Calculated properties

Crystal  Symmetry  System  Functional  Remark  Result
C49-titanium disilicide  -  Hf replacing Ti, with 10% hafnium  LDA  -  electronic DOS in a window of about ±0.4 eV centered on the Fermi energy 0.297 states/eV per atom
C11b tungsten disilicide  -  -  LDA  -  electronic DOS in a window of about ±0.4 eV centered on the Fermi energy 0.124 states/eV per atom
NbW2MoSe8  P3m1  In replacing W (site 2 of 2), 1/8 substitution  PBEsol  -  electronic DOS in a window of about ±0.4 eV centered on the Fermi energy 0.360 states/eV per atom
SnZrS2Se2  -  sheet  PBEsol  doubtful  electronic DOS in a window of about ±0.4 eV centered on the Fermi energy 0.166 states/eV per atom
NbMo3S8  Imm2  -  optB86b-vdW  doubtful  electronic DOS in a window of about ±0.4 eV centered on the Fermi energy 0.242 states/eV per atom
Sn2Pt2S2SbSe5  Cm  near configuration  optB86b-vdW  -  electronic DOS in a window of about ±0.4 eV centered on the Fermi energy 0.364 states/eV per atom
HfZrTiN3  Imm2  neutral Ti-on-Hf antisite, 30-atom cell  PBE  -  electronic DOS in a window of about ±0.4 eV centered on the Fermi energy 0.409 states/eV per atom
yttrium monochloride  -  nanosheet  r²SCAN  doubtful  electronic DOS in a window of about ±0.4 eV centered on the Fermi energy 1.062 states/eV per atom
Ti5CoIn2N2  I4/mmm  -  r²SCAN  not the ground state  electronic DOS in a window of about ±0.4 eV centered on the Fermi energy 0.718 states/eV per atom; spin polarization around the Fermi energy -14.53 %; maximum local spin moment 1.351 μ_B
Ti2Nb3N5  P-6m2  -  PBE  -  electronic DOS in a window of about ±0.4 eV centered on the Fermi energy 0.439 states/eV per atom
WTiC2  P-6m2  neutral Ti interstitial, periodic cell with 32 atoms  r²SCAN+SOC  -  electronic DOS in a window of about ±0.4 eV centered on the Fermi energy 0.355 states/eV per atom
MgAu2PbSn2  R3m  Ge replacing Sn (3-fold site), with 25% germanium  r²SCAN  -  electronic DOS in a window of about ±0.4 eV centered on the Fermi energy 0.386 states/eV per atom